{"compound": "pristine Pt(111)", "system": "surface Pt atom (bonded to 9 Pt, and to C of the adsorbate; 0.2 Å above the adsorbate-free surface's top heavy atom; Pt-Pt 2.73 to 2.96 Å, Pt-adsorbate C 2.05 Å; one of 4 alike) beside reacted Mo(CO)6 (split into C5MoO5 (on Pt) and CO (on Pt)), adsorbed at an areal density of 0.94/nm²", "method": "PBEsol ΔSCF on r2SCAN+rVV10 geometries", "remark": "its lab check passed, but had no case like this; other products may be lower", "Pt 4f7/2 core-level binding energy (CLBE, Fermi-level reference, aligned to one measured peak) [eV]": 71.19, "binding energy offset of the platinum 4f7/2 photoemission peak from the substrate's own peak [eV]": 0.12}